[HSE06@PBE] alpha-GeTe, +1.5% biaxial strain in the (0001) plane: calculated minimum direct energy gap = 1.044 eV
[DFT (PBEsol)] CsGaF4 (No. 119): calculated minimum direct energy gap = 5.465 eV
[optB88-vdW] HfSSe (No. 156): calculated minimum direct energy gap = 1.573 eV
[DFT (PBE)] ScSbSe2Te, 2D sheet: calculated minimum direct energy gap = 1.345 eV